Simulation summary

Within MACE-MPA-0 (machine-learned potential), BaSrYAsO6 [F-43m] is found to have a formation energy per atom of -2.71 eV/atom.
Within MACE-MPA-0 (machine-learned potential), Pt3Se2S6 [P1, no. 1] is found to have a formation energy per atom of -0.17 eV/atom.